Relaxed structures from a DFT study of interstitial O near the interface of amorphous Al2O3 on amorphous In3GaZn2O8

They can include metastable forms and reference structures, such as a clean host or a free molecule. Learned potentials proposed many of the starting structures, and made any amorphous part.

A periodic cell (Al52Ga10In30O159Zn20), relaxed in r2SCAN:
271
Lattice="11 0 0 0 11 0 0 0 26.1985" pbc="T T T"
O 0.371 10.144 0.202
O 7.53 9.457 0.269
In 8.251 3.523 0.356
In 2.515 3.758 0.618
O 5.553 7.133 0.613
Zn 6.914 0.221 0.829
Zn 3.565 0.379 0.784
O 9.256 5.189 0.953
Ga 5.718 5.247 1.058
In 3.483 7.467 1.103
In 9.39 9.154 1.128
O 5.965 3.185 1.162
O 1.342 7.786 1.182
O 3.84 5.218 1.418
In 0.106 6.077 1.437
Zn 0.015 2.479 1.602
O 9.147 2.27 1.72
O 3.28 9.705 1.733
O 3.286 2.067 1.921
Zn 1.342 9.765 1.963
O 1.032 3.995 2.286
O 9.433 7.497 2.425
O 5.843 0.118 2.458
O 0.847 0.833 2.556
O 8.842 10.562 2.585
O 6.539 5.628 2.749
Zn 8.465 5.723 2.669
In 5.319 2.131 2.813
O 3.946 7.275 3.164
Zn 4.09 5.19 3.412
Ga 10.326 0.135 3.51
Ga 2.324 1.574 3.468
Zn 8.845 2.759 3.541
O 0.57 6.538 3.623
O 0.228 9.471 3.628
In 4.292 9.484 3.563
O 7.148 1.984 3.956
O 9.432 4.536 4.005
Ga 10.181 7.747 4.135
O 4.698 3.546 4.219
O 6.156 8.926 4.204
In 7.258 10.711 4.166
O 3.533 0.396 4.271
In 0.638 4.452 4.321
Zn 2.318 7.146 4.288
O 10.033 1.538 4.611
In 6.412 6.888 4.561
O 2.644 5.312 4.833
O 1.764 2.599 4.891
O 8.532 7.15 5.035
O 2.955 8.739 5.216
Zn 1.182 9.505 5.361
In 6.309 2.89 5.644
O 8.839 10.176 5.58
O 6.845 5.005 5.686
O 10.848 8.118 5.905
Zn 4.29 0.51 6.046
O 6.323 0.491 5.984
In 8.95 5.021 6.058
In 3.152 3.902 6.183
O 0.094 4.853 6.311
O 5.16 6.947 6.272
In 9.16 1.058 6.474
Zn 1.185 1.594 6.515
O 4.51 2.381 6.616
O 8.139 2.965 6.748
In 8.871 8.426 6.858
O 1.215 10.662 6.854
Zn 0.387 6.579 7.065
In 3.887 8.271 7.124
Zn 5.861 5.498 7.323
O 10.632 1.936 7.544
O 4.283 10.315 7.617
O 2.119 2.858 7.72
O 9.367 6.447 7.662
O 1.791 7.766 7.864
O 7.161 8.748 8.011
In 6.418 10.764 7.997
O 4.176 4.728 8.079
Ga 0.94 9.478 8.204
O 8.348 0.55 8.369
In 3.986 2.56 8.7
In 7.778 2.774 8.848
O 10.181 9.172 8.789
O 5.941 1.719 8.898
O 6.836 4.825 8.913
In 0.387 3.031 9.087
Zn 8.644 5.602 9.25
O 4.361 8.051 9.251
O 9.452 3.852 9.685
Zn 2.303 7.498 9.805
O 1.803 9.666 9.836
In 6.563 8.185 9.944
In 3.937 10.127 9.869
O 3.233 1.1 10.008
In 9.28 0.061 10.14
In 4.848 5.188 10.057
O 6.057 10.233 10.198
Ga 10.174 8.049 10.33
O 10.832 1.371 10.408
O 1.857 3.721 10.373
O 8.516 7.206 10.407
O 0.549 6.9 10.6
Zn 1.465 0.436 10.663
O 4.646 3.237 10.718
Zn 5.968 1.614 10.904
O 7.96 1.653 10.856
O 3.22 6.296 11.05
O 6.027 6.491 11.156
Ga 3.008 2.708 11.549
O 9.868 9.514 11.508
In 9.27 2.918 11.815
In 1.452 5.292 11.82
O 3.726 9.532 12
Zn 7.895 6.357 12.121
O 2.098 1.255 12.328
In 4.487 7.478 12.287
O 10.865 3.994 12.391
O 7.97 4.498 12.551
O 6.254 8.577 12.644
O 5.304 1.222 12.669
O 2.896 4.041 12.831
Zn 5.521 10.345 12.768
O 10.003 1.39 13.301
Ga 9.922 8.955 13.284
O 8.705 7.549 13.478
Ga 0.821 1.413 13.597
In 2.45 9.476 13.634
O 0.624 8.369 13.711
O 0.932 5.646 14.003
O 3.393 7.536 13.992
Al 10.972 4.207 14.116
Ga 5.887 2.048 14.178
O 5.685 3.895 14.173
Al 7.536 4.197 14.234
Zn 3.849 4.469 14.333
O 7.692 2.403 14.474
In 7.137 8.499 14.552
O 1.28 10.927 14.588
O 0.935 2.865 14.715
O 6.35 10.436 14.661
O 9.4 9.906 14.81
Al 0.756 7.077 14.922
O 9.449 4.491 14.964
In 9.134 1.067 15.216
O 7.281 5.691 15.314
O 3.048 9.377 15.716
O 10.209 7.238 15.833
Al 3.621 7.632 15.837
O 5.23 1.545 15.891
O 4.03 5.762 15.86
Al 8.98 5.947 15.901
O 5.61 7.676 15.915
O 1.908 6.879 16.216
Al 6.138 0.047 16.277
O 3.007 3.509 16.26
Al 5.751 5.851 16.322
Al 9.755 8.938 16.292
Al 1.798 10.501 16.277
Al 1.246 2.621 16.464
O 8.07 8.446 16.608
O 10.412 2.044 16.684
Al 2.374 5.182 16.669
O 7.814 0.39 16.801
O 2.083 1.124 16.859
Al 4.531 2.838 16.916
O 0.666 4.291 17.032
O 0.256 9.704 16.963
O 5.737 4.151 17.08
Al 9.819 3.566 17.406
O 5.485 9.838 17.395
O 8.887 5.132 17.479
Al 6.526 8.264 17.466
O 8.075 2.871 17.812
Al 7.254 4.428 17.945
O 6.597 6.378 17.933
O 3.84 7.739 17.851
O 2.564 10.239 18.22
Al 4.07 9.39 18.346
Al 7.913 1.222 18.363
O 4.238 2.018 18.433
O 2.575 5.285 18.426
Al 2.592 1.114 18.682
Al 0.802 9.592 18.699
O 1.486 2.525 18.822
Al 2.696 6.948 18.945
Al 1.164 4.33 19.081
O 6.473 0.608 19.201
O 10.325 3.482 19.175
O 1.311 7.983 19.185
O 6.823 8.531 19.231
O 10.109 9.04 19.329
O 9.332 0.882 19.369
Al 10.923 1.815 19.535
O 0.107 5.739 19.496
O 0.734 0.155 19.608
O 6.978 4.623 19.737
Al 7.149 6.811 19.677
Al 10.642 7.402 19.948
Al 5.05 1.528 19.979
O 8.857 6.609 20.021
Al 9.606 4.944 20.081
O 4.513 9.338 20.134
Al 6.368 9.978 20.305
Al 9.476 10.359 20.29
O 3.348 0.841 20.37
O 8.1 3.923 20.379
O 3.413 6.782 20.548
O 1.858 4.298 20.899
O 5.895 6.402 20.894
O 5.747 2.796 21.069
O 7.959 10.2 21.084
O 0.425 1.915 21.293
Al 4.802 7.78 21.304
O 5.52 0.311 21.398
Al 5.931 4.622 21.383
Al 0.914 0.197 21.507
Al 3.77 10.46 21.504
O 2.042 9.837 21.576
Al 2.9 5.522 21.65
O 0.104 7.419 21.671
O 9.954 4.665 21.804
O 10.375 10.412 21.789
O 6.168 8.772 21.959
Al 1.373 3.103 22.11
Al 6.406 1.612 22.33
O 4.288 4.602 22.265
Al 1.668 8.19 22.416
O 8.1 2.145 22.617
O 3.619 8.318 22.582
Al 8.649 3.876 22.728
Al 0.176 5.778 22.659
Al 7.538 9.559 22.679
O 7.111 4.815 22.807
O 1.92 6.372 22.826
O 2.776 2.362 22.958
O 3.944 10.896 23.342
O 0.798 4.088 23.4
O 0.981 0.428 23.468
Al 4.096 3.376 23.537
O 8.957 8.879 23.517
Al 10.415 10.009 23.487
O 6.968 0.049 23.587
O 5.553 2.376 23.723
Al 2.619 0.864 23.902
O 0.715 8.816 23.89
O 10.115 5.926 24.069
O 5.012 6.448 24.064
Al 6.543 5.735 24.237
Al 4.118 7.896 24.211
Al 8.507 1.51 24.259
O 9.247 3.379 24.439
Al 5.374 10.767 24.394
Al 9.281 7.379 24.507
O 9.786 0.339 24.59
O 5.369 9.064 24.832
Al 10.929 4.092 24.919
O 7.571 7.065 24.86
O 3.971 3.391 25.309
Al 0.472 0.721 25.376
O 2.797 8.067 25.351
O 2.298 0.789 25.591
Al 5.651 2.58 25.613
O 6.552 4.58 25.576
O 7.431 1.781 25.654
Al 1.005 8.467 25.66
O 0.304 2.461 25.831
Al 6.54 8.174 25.831
O 5.158 0.748 25.862
O 10.238 7.864 25.892
O 1.012 5.031 26.004

A periodic cell (Al52Ga10In30O159Zn20), relaxed in r2SCAN:
271
Lattice="11 0 0 0 11 0 0 0 26.1985" pbc="T T T"
O 0.371 10.146 0.202
O 7.53 9.459 0.269
In 8.251 3.524 0.356
In 2.515 3.759 0.618
O 5.553 7.134 0.613
Zn 6.914 0.223 0.829
Zn 3.565 0.38 0.784
O 9.257 5.19 0.953
Ga 5.718 5.249 1.058
In 3.483 7.468 1.103
In 9.39 9.155 1.128
O 5.965 3.186 1.162
O 1.342 7.787 1.182
O 3.84 5.219 1.418
In 0.106 6.079 1.437
Zn 0.015 2.48 1.602
O 9.147 2.271 1.72
O 3.28 9.706 1.733
O 3.287 2.068 1.921
Zn 1.342 9.766 1.962
O 1.033 3.996 2.286
O 9.434 7.498 2.425
O 5.844 0.119 2.458
O 0.847 0.834 2.557
O 8.842 10.563 2.586
O 6.54 5.629 2.749
Zn 8.466 5.724 2.669
In 5.319 2.132 2.813
O 3.947 7.276 3.164
Zn 4.09 5.191 3.412
Ga 10.326 0.136 3.51
Ga 2.325 1.575 3.468
Zn 8.845 2.76 3.54
O 0.57 6.538 3.623
O 0.229 9.472 3.629
In 4.293 9.485 3.563
O 7.148 1.985 3.956
O 9.432 4.537 4.005
Ga 10.182 7.748 4.135
O 4.698 3.548 4.219
O 6.157 8.928 4.205
In 7.259 10.712 4.166
O 3.534 0.397 4.271
In 0.639 4.453 4.321
Zn 2.319 7.146 4.287
O 10.033 1.539 4.611
In 6.412 6.889 4.561
O 2.644 5.313 4.833
O 1.765 2.6 4.891
O 8.532 7.151 5.035
O 2.955 8.74 5.215
Zn 1.183 9.506 5.361
In 6.31 2.892 5.644
O 8.841 10.177 5.58
O 6.845 5.006 5.686
O 10.848 8.119 5.905
Zn 4.29 0.511 6.046
O 6.324 0.492 5.984
In 8.95 5.023 6.058
In 3.152 3.903 6.183
O 0.095 4.854 6.311
O 5.16 6.948 6.272
In 9.161 1.059 6.474
Zn 1.186 1.595 6.515
O 4.51 2.382 6.616
O 8.14 2.966 6.748
In 8.871 8.427 6.858
O 1.217 10.663 6.854
Zn 0.387 6.58 7.065
In 3.888 8.273 7.124
Zn 5.861 5.499 7.323
O 10.632 1.935 7.545
O 4.284 10.316 7.617
O 2.12 2.86 7.72
O 9.368 6.448 7.662
O 1.791 7.767 7.864
O 7.161 8.749 8.011
In 6.418 10.765 7.998
O 4.176 4.729 8.079
Ga 0.94 9.479 8.204
O 8.348 0.551 8.369
In 3.987 2.561 8.7
In 7.778 2.775 8.848
O 10.182 9.174 8.789
O 5.941 1.72 8.899
O 6.837 4.826 8.913
In 0.387 3.032 9.088
Zn 8.645 5.603 9.25
O 4.361 8.052 9.25
O 9.453 3.853 9.685
Zn 2.304 7.5 9.805
O 1.804 9.667 9.836
In 6.564 8.186 9.944
In 3.937 10.128 9.869
O 3.233 1.101 10.009
In 9.28 0.062 10.14
In 4.848 5.189 10.057
O 6.057 10.234 10.198
Ga 10.175 8.05 10.33
O 10.832 1.372 10.409
O 1.857 3.722 10.373
O 8.516 7.207 10.407
O 0.549 6.901 10.6
Zn 1.465 0.437 10.664
O 4.646 3.238 10.718
Zn 5.968 1.616 10.905
O 7.96 1.655 10.856
O 3.22 6.297 11.051
O 6.027 6.493 11.156
Ga 3.008 2.709 11.549
O 9.868 9.515 11.508
In 9.27 2.919 11.815
In 1.452 5.293 11.82
O 3.727 9.533 12
Zn 7.896 6.358 12.121
O 2.098 1.256 12.328
In 4.487 7.479 12.288
O 10.865 3.995 12.392
O 7.971 4.499 12.551
O 6.254 8.578 12.645
O 5.303 1.224 12.67
O 2.896 4.042 12.831
Zn 5.521 10.346 12.769
O 10.004 1.391 13.301
Ga 9.922 8.956 13.284
O 8.705 7.55 13.478
Ga 0.822 1.414 13.598
In 2.45 9.477 13.634
O 0.624 8.37 13.711
O 0.932 5.647 14.003
O 3.393 7.537 13.992
Al 10.973 4.208 14.116
Ga 5.887 2.049 14.178
O 5.685 3.896 14.173
Al 7.537 4.198 14.234
Zn 3.849 4.47 14.333
O 7.692 2.404 14.474
In 7.137 8.501 14.553
O 1.279 10.927 14.588
O 0.936 2.866 14.715
O 6.351 10.438 14.661
O 9.4 9.907 14.81
Al 0.756 7.078 14.923
O 9.449 4.492 14.964
In 9.134 1.068 15.217
O 7.281 5.692 15.314
O 3.048 9.378 15.716
O 10.209 7.239 15.833
Al 3.621 7.633 15.837
O 5.23 1.546 15.891
O 4.03 5.763 15.86
Al 8.98 5.948 15.901
O 5.61 7.677 15.915
O 1.908 6.88 16.216
Al 6.138 0.048 16.277
O 3.007 3.51 16.26
Al 5.751 5.852 16.322
Al 9.755 8.938 16.292
Al 1.798 10.502 16.277
Al 1.247 2.622 16.465
O 8.07 8.447 16.609
O 10.412 2.045 16.685
Al 2.374 5.183 16.669
O 7.814 0.391 16.801
O 2.084 1.125 16.859
Al 4.531 2.839 16.917
O 0.666 4.293 17.032
O 0.256 9.705 16.963
O 5.737 4.152 17.081
Al 9.819 3.567 17.406
O 5.485 9.839 17.395
O 8.887 5.133 17.48
Al 6.525 8.264 17.466
O 8.075 2.872 17.812
Al 7.254 4.429 17.945
O 6.597 6.379 17.933
O 3.84 7.739 17.851
O 2.564 10.24 18.221
Al 4.07 9.39 18.346
Al 7.913 1.224 18.363
O 4.238 2.019 18.433
O 2.575 5.286 18.426
Al 2.592 1.115 18.682
Al 0.802 9.593 18.699
O 1.486 2.526 18.821
Al 2.696 6.949 18.944
Al 1.164 4.331 19.081
O 6.473 0.609 19.201
O 10.325 3.483 19.175
O 1.311 7.984 19.185
O 6.823 8.532 19.231
O 10.109 9.041 19.329
O 9.332 0.884 19.369
Al 10.923 1.816 19.535
O 0.107 5.741 19.496
O 0.733 0.156 19.608
O 6.979 4.624 19.737
Al 7.149 6.812 19.676
Al 10.642 7.403 19.948
Al 5.05 1.529 19.979
O 8.857 6.61 20.022
Al 9.606 4.945 20.081
O 4.513 9.339 20.134
Al 6.368 9.979 20.304
Al 9.476 10.36 20.29
O 3.348 0.842 20.37
O 8.1 3.924 20.379
O 3.413 6.784 20.547
O 1.859 4.299 20.899
O 5.895 6.403 20.894
O 5.747 2.797 21.07
O 7.959 10.202 21.084
O 0.425 1.917 21.293
Al 4.802 7.781 21.304
O 5.52 0.312 21.398
Al 5.932 4.623 21.383
Al 0.914 0.198 21.507
Al 3.77 10.461 21.504
Al 2.9 5.523 21.65
O 2.042 9.838 21.576
O 0.104 7.42 21.671
O 9.954 4.666 21.804
O 10.375 10.414 21.789
O 6.168 8.773 21.958
Al 1.373 3.105 22.11
Al 6.406 1.612 22.331
O 4.289 4.603 22.265
Al 1.667 8.191 22.416
O 8.101 2.146 22.617
O 3.619 8.32 22.582
Al 8.649 3.877 22.728
Al 0.176 5.779 22.659
Al 7.537 9.56 22.679
O 7.111 4.817 22.807
O 1.92 6.373 22.826
O 2.776 2.364 22.958
O 3.943 10.897 23.342
O 0.798 4.089 23.4
O 0.981 0.429 23.468
Al 4.096 3.377 23.537
O 8.957 8.881 23.517
Al 10.415 10.01 23.487
O 6.967 0.05 23.587
O 5.553 2.376 23.723
Al 2.619 0.866 23.902
O 0.715 8.818 23.89
O 10.115 5.928 24.069
O 5.012 6.449 24.064
Al 6.543 5.736 24.237
Al 4.118 7.898 24.211
Al 8.508 1.513 24.259
O 9.248 3.381 24.439
Al 5.373 10.768 24.394
Al 9.281 7.381 24.507
O 9.786 0.34 24.59
O 5.369 9.065 24.832
Al 10.929 4.094 24.919
O 7.571 7.067 24.86
O 3.971 3.392 25.309
Al 0.473 0.722 25.376
O 2.797 8.069 25.351
O 2.298 0.791 25.591
Al 5.651 2.581 25.613
O 6.552 4.581 25.577
O 7.431 1.782 25.654
Al 1.005 8.468 25.659
O 0.304 2.462 25.831
Al 6.54 8.176 25.83
O 5.159 0.749 25.862
O 10.238 7.866 25.892
O 1.012 5.032 26.004

A periodic cell (Al52Ga10In30O159Zn20), relaxed in r2SCAN:
271
Lattice="11 0 0 0 11 0 0 0 26.1985" pbc="T T T"
O 0.304 10.072 0.21
O 7.52 9.489 0.253
In 8.229 3.535 0.396
O 5.525 7.178 0.649
In 2.527 3.76 0.674
Zn 3.572 0.347 0.774
Zn 6.919 0.254 0.819
O 9.194 5.201 1.023
Ga 5.712 5.285 1.063
In 3.442 7.463 1.113
In 9.373 9.111 1.087
O 5.946 3.206 1.166
O 1.287 7.742 1.164
O 3.833 5.232 1.432
In 0.062 6.038 1.427
Zn 0.026 2.413 1.636
O 9.156 2.251 1.713
O 3.253 9.682 1.743
O 3.272 2.037 1.922
Zn 1.317 9.72 1.961
O 1.013 3.975 2.279
O 5.838 0.118 2.439
O 9.429 7.5 2.421
O 0.846 0.788 2.571
O 8.842 10.524 2.581
Zn 8.441 5.732 2.737
In 5.313 2.127 2.808
O 6.505 5.641 2.774
O 3.915 7.274 3.173
Zn 4.123 5.204 3.434
Ga 10.312 0.09 3.528
Ga 2.324 1.536 3.479
Zn 8.854 2.737 3.539
O 0.557 6.513 3.621
O 0.236 9.441 3.644
In 4.274 9.459 3.571
O 7.146 1.976 3.946
O 9.43 4.511 4.024
Ga 10.186 7.74 4.132
O 4.699 3.536 4.22
O 6.145 8.928 4.216
In 7.258 10.705 4.155
O 3.541 0.373 4.28
In 0.639 4.438 4.325
Zn 2.297 7.129 4.303
O 10.031 1.512 4.61
In 6.418 6.896 4.589
O 2.645 5.296 4.832
O 1.762 2.58 4.89
O 8.538 7.137 5.028
O 2.944 8.721 5.233
Zn 1.18 9.494 5.384
In 6.314 2.879 5.642
O 8.849 10.165 5.575
O 6.854 4.995 5.689
O 10.85 8.099 5.911
Zn 4.311 0.493 6.049
O 6.346 0.489 5.989
In 8.958 4.994 6.077
In 3.15 3.889 6.187
O 0.106 4.843 6.317
O 5.155 6.925 6.278
In 9.164 1.045 6.482
Zn 1.18 1.595 6.53
O 4.511 2.365 6.612
O 8.136 2.951 6.755
In 8.884 8.415 6.864
O 1.189 10.662 6.87
Zn 0.391 6.567 7.076
In 3.888 8.251 7.132
Zn 5.871 5.479 7.327
O 10.618 1.98 7.532
O 4.304 10.293 7.61
O 2.122 2.851 7.735
O 9.368 6.43 7.668
O 1.792 7.758 7.876
O 7.171 8.735 8.009
In 6.436 10.753 8.003
O 4.179 4.712 8.07
Ga 0.938 9.47 8.219
O 8.365 0.544 8.389
In 3.998 2.54 8.696
O 10.181 9.155 8.79
O 5.959 1.712 8.901
In 7.795 2.771 8.861
O 6.84 4.815 8.919
In 0.385 3.03 9.104
O 4.386 8.028 9.246
Zn 8.644 5.596 9.263
O 9.453 3.853 9.725
Zn 2.284 7.503 9.822
O 1.81 9.646 9.847
In 6.569 8.166 9.945
In 3.95 10.101 9.86
O 3.254 1.065 9.972
In 4.821 5.196 10.045
In 9.285 0.072 10.171
O 6.072 10.218 10.203
Ga 10.164 8.049 10.337
O 10.859 1.355 10.399
O 1.832 3.745 10.4
O 8.511 7.199 10.419
O 0.532 6.899 10.619
Zn 1.502 0.444 10.657
O 4.635 3.238 10.709
Zn 5.965 1.61 10.895
O 7.969 1.669 10.883
O 3.208 6.307 11.047
O 6.03 6.461 11.16
O 9.873 9.513 11.515
Ga 3.008 2.766 11.569
In 9.26 2.932 11.878
In 1.429 5.316 11.854
O 3.744 9.505 11.991
Zn 7.896 6.379 12.151
O 2.131 1.292 12.31
In 4.505 7.45 12.295
O 10.846 4.013 12.467
O 5.308 1.202 12.649
O 6.284 8.553 12.63
O 8.013 4.539 12.657
Zn 5.54 10.32 12.716
O 2.927 4.111 12.831
O 10.048 1.397 13.309
Ga 9.951 8.953 13.29
O 8.731 7.555 13.494
Ga 0.868 1.423 13.598
In 2.481 9.451 13.634
O 0.646 8.365 13.733
O 0.935 5.665 14.024
O 3.421 7.515 13.998
Ga 5.912 1.973 14.171
O 5.65 3.828 14.204
Al 0.024 4.203 14.194
Al 7.426 4.175 14.264
O 7.719 2.393 14.426
Zn 3.842 4.466 14.382
In 7.16 8.523 14.55
O 6.347 10.463 14.627
O 1.331 10.928 14.564
O 1.043 2.872 14.708
O 9.422 9.912 14.8
Al 0.774 7.085 14.961
In 9.175 1.071 15.218
O 9.61 4.408 15.262
O 7.325 5.655 15.342
O 3.091 9.38 15.709
Al 3.678 7.638 15.84
O 5.292 1.556 15.913
O 4.104 5.776 15.906
O 10.229 7.243 15.873
O 5.645 7.71 15.892
Al 8.989 5.959 15.995
O 1.959 6.885 16.22
Al 6.161 0.038 16.262
O 3.089 3.534 16.252
Al 9.774 8.96 16.296
Al 1.848 10.516 16.257
Al 5.821 5.885 16.416
Al 1.335 2.619 16.467
O 10.526 2.005 16.645
O 8.095 8.453 16.597
Al 2.441 5.199 16.684
O 7.857 0.296 16.763
O 2.203 1.134 16.814
Al 4.614 2.877 16.915
O 0.293 9.731 16.924
O 0.75 4.307 16.999
Al 9.867 3.603 17.176
O 5.824 4.173 17.166
O 5.493 9.864 17.395
O 8.148 2.786 17.508
Al 6.554 8.318 17.478
O 8.881 5.158 17.579
O 6.573 6.532 17.945
O 3.851 7.764 17.861
Al 7.358 4.263 18.062
O 2.582 10.269 18.218
Al 7.954 1.216 18.27
Al 4.079 9.412 18.344
O 4.276 2.082 18.429
O 2.601 5.302 18.441
Al 2.648 1.154 18.645
Al 0.806 9.617 18.663
O 1.508 2.537 18.754
Al 2.687 6.975 18.934
O 10.318 3.479 19.044
Al 1.152 4.347 19.024
O 1.296 8.008 19.145
O 6.5 0.694 19.157
O 9.332 0.9 19.322
O 6.845 8.624 19.253
O 10.089 9.068 19.256
Al 10.925 1.833 19.45
O 0.096 5.764 19.418
O 0.724 0.167 19.566
Al 7.122 6.871 19.678
O 8.02 3.917 19.818
O 6.844 4.825 19.791
Al 9.566 4.957 19.894
Al 10.61 7.423 19.884
Al 5.09 1.619 19.97
O 8.843 6.649 19.984
O 4.509 9.41 20.138
Al 9.466 10.376 20.243
O 3.364 0.927 20.349
Al 6.372 10.066 20.289
O 3.363 6.838 20.559
O 1.822 4.32 20.879
O 5.863 6.518 20.944
O 5.773 2.898 21.067
O 7.959 10.266 21.078
O 0.426 1.924 21.224
Al 4.753 7.865 21.32
Al 0.905 0.21 21.446
O 5.555 0.423 21.372
Al 5.896 4.723 21.431
Al 3.779 10.565 21.46
O 9.875 4.631 21.625
Al 2.844 5.557 21.641
O 0.077 7.463 21.602
O 2.067 9.879 21.554
O 10.379 10.408 21.736
O 6.1 8.891 21.997
Al 1.321 3.122 22.074
Al 6.44 1.744 22.331
O 4.24 4.651 22.281
Al 1.639 8.198 22.385
Al 0.048 5.793 22.531
O 3.554 8.283 22.616
O 8.109 2.326 22.696
Al 7.512 9.638 22.663
O 7.112 4.892 22.817
O 1.8 6.349 22.809
Al 8.764 4.118 22.936
O 2.709 2.412 22.996
O 3.953 10.95 23.283
O 0.95 0.438 23.435
O 0.632 4.071 23.35
Al 10.397 10.031 23.437
O 8.919 8.936 23.486
O 6.978 0.131 23.588
Al 4.051 3.416 23.553
O 5.524 2.439 23.723
O 9.728 5.917 23.739
Al 2.593 0.856 23.871
O 0.685 8.827 23.861
O 4.952 6.449 24.132
Al 4.078 7.912 24.235
Al 8.484 1.526 24.264
Al 6.504 5.78 24.256
Al 9.179 7.408 24.42
Al 5.362 10.811 24.363
O 9.775 0.345 24.577
O 9.301 3.384 24.586
O 5.312 9.112 24.844
O 7.493 7.136 24.864
Al 0.034 3.845 24.967
O 3.934 3.397 25.329
Al 0.481 0.612 25.368
O 2.748 8.047 25.362
O 2.303 0.604 25.55
Al 5.63 2.603 25.613
O 6.544 4.617 25.59
Al 0.957 8.414 25.628
O 7.412 1.807 25.666
O 5.141 0.777 25.843
O 10.206 7.771 25.801
Al 6.484 8.228 25.847
O 0.415 2.332 25.872
O 0.961 4.96 25.981
